## triclinic Al7P4SbAs2 (P1)
r2SCAN meta-GGA results
ε(0): 10.2

## Na3LuBr6 (R3)
DFT (PBEsol) results
ε(0): 6.9

## monoclinic Be2ZnCdSe4 (Pm)
r2SCAN+D3(BJ)-ATM results
ε(0): 8.9

## orthorhombic Ba3SrSSe3 (Pmmm)
DFT (PBEsol) results
ε(0): 13.9